DFT results

Within r2SCAN+D3(BJ), InGaSe2I2 [Cm] is found to have a hole mass (harmonic mean over directions) of 0.587 m_e. Within r²SCAN, HfNb₃Se₆ (hafnium niobium selenide) [R3̄, rhombohedral] is found to have a hole mass (harmonic mean over directions) of 3.521 m_e. AgRhS2 [R-3m] was studied in DFT-LDA, where its hole mass (harmonic mean over directions) equals 0.885 m_e. AlInGa4P4Sb2 [P1] was studied in SOGGA (remark: doubtful), where its hole mass (harmonic mean over directions) equals 0.162 m_e. LiBaSrCuO₄ [Pmmm, orthorhombic] was studied in GGA-PBEsol, where its hole mass (harmonic mean over directions) equals 1.035 m_e, its shear modulus (Hill average) equals 45.07 GPa, its Young's modulus (Hill average) equals 116.8 GPa, its highest zone-centre vibration of the computed cell equals 558.9 cm⁻¹, its energy of mixing from LiSr2CuO4 and LiBa2CuO4 in the P4/mmm structure equals 11.57 meV/atom and its Poisson's ratio (Hill average) equals 0.296. TiSi₄C₅ [I4̄m2, tetragonal] was studied in GGA-PBEsol (remark: doubtful), where its hole mass (harmonic mean over directions) equals 0.619 m_e. Within r²SCAN, Mg₂CdHgS₃Se [Pm, monoclinic] is found to have a hole mass (harmonic mean over directions) of 0.486 m_e. SnGeS₄ [Pc, monoclinic] was studied in r²SCAN, where its hole mass (harmonic mean over directions) equals 0.829 m_e, its highest zone-centre vibration of the computed cell equals 411.8 cm⁻¹ and its energy of mixing from SnS2 and GeS2 in the Pna21 structure equals -4.658 meV/atom.